[RPBE] Al₃Ta (I4/mmm), Ta self-interstitial, D022 structure (remark: the same calculation in r2SCAN missed its lab check on diffusion in compounds; its lowest form is Ta on Al's site plus Al interstitial): Em in the basal plane = 2.09 eV, Ea for diffusion in the a–b plane, formation energy included, stoichiometric material at 300 °C = 7.07 eV, diffusion barrier within the basal plane with the lowest metastable state along the pathway as the energy zero = 1.59 eV, Esp − E_unrec (⊥ c), saddle point minus unreconstructed defect = 0.65 eV, migration energy Em (∥ c) = 2.13 eV, activation energy for diffusion along c (formation + migration), stoichiometric crystal at 300 °C = 7.11 eV
[RPBE] the Rh vacancy on Rh-terminated Pnma Rh2Si(100), ideal cut, lowest-energy termination (remark: the same calculation in r2SCAN missed its lab check on pure metals' adatoms; a lower path may exist; a lower form of the defect may exist): migration barrier across [010] = 2.03 eV, sum of formation and migration energies for diffusion across [010], stoichiometric composition at 300 °C = 2.34 eV
[r2SCAN] bixbyite In₂O₃ (Ia-3), interstitial Al (Alᵢ) diffusion, path: the lowest for long-range travel, charge +3 (remark: not checked against measurements): migration energy ΔEm = 1.62 eV, volume of migration, defined as +∂Em/∂p = -3.5 Å3, rate of change of the diffusion barrier with equibiaxial tensile strain in the (001) plane, lowest value over orientations = -18 meV/%, dE_m/dε for in-plane biaxial strain, (001) plane (ε > 0 in tension, max. over orientations) = 64 meV/%, lowest (signed) strain coefficient of the migration energy among orientations, under uniaxial tension along [110] = -45 meV/%, maximum strain derivative of the migration barrier over orientations, uniaxial stress along [110] (tensile strain positive) = 89 meV/%
[RPBE] diffusion of the Si vacancy along the Σ3 (112)[1-10] symmetric tilt grain boundary in fluorite CoSi2 (remark: not checked against measurements): energy barrier to migration along [1-10] = 0.93 eV, energy barrier to migration along [11-1] = 1.59 eV, minimum migration barrier over directions, relative to the bulk value = -0.71 eV, migration barrier in the easiest direction minus the bulk's, plus the segregation energy = -1.46 eV
[PBEsol] diffusion of the Al vacancy along the Σ3 (112)[1-10] symmetric tilt grain boundary in L12 Al3Sc (remark: not checked against measurements): energy barrier to migration along [1-10] = 0.90 eV, energy barrier to migration along [11-1] = 0.79 eV, minimum migration barrier over directions, relative to the bulk value = -0.20 eV, migration barrier in the easiest direction minus the bulk's, plus the segregation energy = -0.40 eV
[r2SCAN] Ni₂Al₃ (P-3m1), Ni monovacancy (remark: this method missed its lab check on diffusion in compounds): Em in the basal plane = 2.59 eV, Ea for diffusion in the a–b plane, formation energy included, stoichiometric material at 300 °C = 3.41 eV, migration energy Em (∥ c) = 2.72 eV, activation energy for diffusion along c (formation + migration), stoichiometric crystal at 300 °C = 3.54 eV
[r2SCAN] Si2N2O (Cmc21), Mn migration by the interstitial mechanism, path: the lowest for long-range travel along one line, charge +2 (remark: not checked against measurements): migration energy ΔEm = 0.70 eV, volume of migration, defined as +∂Em/∂p = 9.0 Å3
[PBEsol] HfO₂ (Pca2₁), diffusion of O-site F via O vacancies, path: the lowest for long-range travel along one line, charge +3 (remark: the pair may not be bound; not checked against measurements): migration energy ΔEm = 0.56 eV
[r2SCAN] Ti₂CN (I4₁/amd), vacancy-mediated Ti self-diffusion, an ordered alloy, self-diffusion (remark: not checked against measurements; activation energies built on it missed their lab check): migration energy for three-dimensional diffusion = 4.57 eV
[RPBE on r2SCAN geometries] Ti₂N (P4₂/mnm), interstitial Al (Alᵢ) diffusion (remark: not checked against measurements): activation energy for migration in the [001] direction = 0.10 eV, migration energy for three-dimensional diffusion = 2.10 eV, formation energy of the highest transition state for Al migration, referenced to bulk Al = 4.58 eV
[PBEsol] WC-type TaN, diffusion of Ta-site Ti via Ta vacancies, path: the lowest for long-range travel within one plane (remark: not checked against measurements): migration energy ΔEm = 3.55 eV, volume of migration, defined as +∂Em/∂p = 2.8 Å3, ∂Em/∂ε_biax in the (001) plane, tensile strain positive = -159 meV/%, lowest (signed) strain coefficient of the migration energy among orientations, under uniaxial tension along [100] = -113 meV/%, maximum strain derivative of the migration barrier over orientations, uniaxial stress along [100] (tensile strain positive) = 58 meV/%
[PBEsol] HfSi (Pnma), hafnium-on-silicon-site plus silicon monovacancy pair (remark: the same calculation in r2SCAN missed its lab check on diffusion in compounds): migration energy along a = 3.54 eV, diffusion activation energy Q along the a axis, defect formation plus migration, stoichiometric composition at 300 °C = 9.63 eV, migration barrier along b = 1.91 eV, activation energy Q for diffusion ∥ b, defect formation energy plus migration barrier, stoichiometric compound at 300 °C = 7.99 eV, migration energy Em (∥ c) = 3.54 eV, activation energy for diffusion along c (formation + migration), stoichiometric crystal at 300 °C = 9.63 eV
[r2SCAN] diffusion of the O vacancy along the (01-12) twin boundary in corundum Al2O3, charge +2 (remark: not checked against measurements; no finite-size charge correction): energy barrier to migration along [2-1-10] = 1.23 eV, energy barrier to migration along [01-1-1] = 1.10 eV, minimum migration barrier over directions, relative to the bulk value = -0.78 eV
[PBEsol] Ir adatom on fcc Ir(311), in a larger cell of 165 sites, ideal cut (remark: the same calculation in r2SCAN missed its lab check): migration energy barrier in the [0-11] direction = 1.05 eV, migration barrier across [0-11] = 1.80 eV
[optB86b-vdW on r2SCAN geometries] TiAlN₂ (I4₁/amd), diffusion of N-site Ni via N vacancies, an ordered alloy (remark: not checked against measurements; activation energies built on it missed their lab check): migration energy for three-dimensional diffusion = 3.44 eV, peak energy of the highest impurity–vacancy exchange step, measured from the most strongly bound impurity–vacancy pair = 1.26 eV
[PBEsol] ordered Hf₀.₅Zr₀.₅O₂ (Pc), interstitial Au (Auᵢ) diffusion, an ordered alloy, path: the lowest for long-range travel along one line, charge +3 (remark: depends on the cell's size; not checked against measurements): migration energy ΔEm = 1.63 eV